The band of the rock of CH2 bonded to C and N (mixed with the C-C stretch of CH2 bonded to C and N; the 3rd highest in wavenumber of 4 such; one mode per cell) at the reacting site after the step O-H* + SiMe3(NC4H8) → O-SiMe2(NC4H8)* + CH4 on hydroxylated (101) face of α-cristobalite SiO2 with 4.9 OH nm⁻² present as single silanols (supercell cross-section 1.6 nm²) was studied in DFT-PBEsol (remark: not checked against measurements; the product may have lower forms; rough, from few k-points), where its integrated IR absorption intensity per cell, summed over both in-plane polarisations equals 21 km/mol.

Within r2SCAN+rVV10, the band of the N-H stretch of weakly hydrogen-bonded NH bonded to two Si (2 modes per cell) at the reacting site before the step Ru(dmbd)(CO)3 → Ru(dmbd)(CO)2* + CO (dmbd = 2,3-dimethylbutadiene) on β-Si3N4(0001) surface terminated with 6.0 NH2 and 6.0 NH per nm² (supercell cross-section 1.5 nm²) (remark: not checked against measurements) is found to have a per-cell infrared absorption intensity for light polarized normal to the surface of 22 km/mol.

The band of the scissor of SiH2 bonded to Si (mixed with the scissor of SiH2 bonded to Ge and Si; one mode per cell) at the reacting site after the step Si2H6(g) → Si2H5* + H* (at the two atoms of one dimer (bare Si and bare Ge)) on bare silicon (001) surface with a 2×1 reconstruction (supercell cross-section 2.4 nm²) was studied in DFT-PBEsol (remark: not checked against measurements; the product may have lower forms), where its per-cell infrared absorption intensity for light polarized normal to the surface equals 0.9 km/mol.